First-principles data

## (111) HfGaAl2 surface (P4/mmm, tetragonal)
r2SCAN results
surface energy: 0.88 J/m²

## (131) Sc3SbSe2 surface (C2/c, monoclinic)
r2SCAN results
surface energy: 0.47 J/m²

## (11-26) Ca2BiSbO6 surface (R3, rhombohedral)
r2SCAN results
surface energy: 1.05 J/m²

## Ti2NbN3 (P4/nmm), (111) surface
r2SCAN results
surface energy: 1.46 J/m²

## (112) alpha-ThSi2-type LaSi2 surface
r2SCAN results
surface energy: 0.76 J/m²

## (10-1) Li2C5O5·2H2O surface (C2/c, monoclinic)
r2SCAN+rVV10 results
surface energy: 0.26 J/m²

## (0001) ScRhTe surface (P63mc, hexagonal)
r2SCAN results
remark: may be polar
surface energy: 1.14 J/m²

## (10-12) HfTiW2C4 surface (P-3m1, trigonal)
r2SCAN results
surface energy: 2.67 J/m²

## (10-13) Mo5Ga surface (P-3m1, trigonal)
r2SCAN results
surface energy: 2.80 J/m²

## (102) K4Hf3Ti9N16 surface (P4mm, tetragonal)
r2SCAN results
surface energy: 1.26 J/m²

## (100) TlVMoO6 surface (P-1, triclinic)
PBEsol results
surface energy: 0.16 J/m²

## (10-1) La2Ti3O9 surface (P2/m, monoclinic)
r2SCAN results
surface energy: 1.21 J/m²

## (10-12) WCo5 surface (P63/mmc, hexagonal)
r2SCAN results
surface energy: 2.77 J/m²

## (001) GaVF5 surface (C2/c, monoclinic)
r2SCAN+U results
remark: may be polar
surface energy: 0.87 J/m²

## FeCo2Ge4 (C2/m), (31-1) surface
r2SCAN results
remark: may be polar
surface energy: 1.39 J/m²

## (102) LaGeSe surface (P4/nmm, tetragonal)
r2SCAN results
surface energy: 0.37 J/m²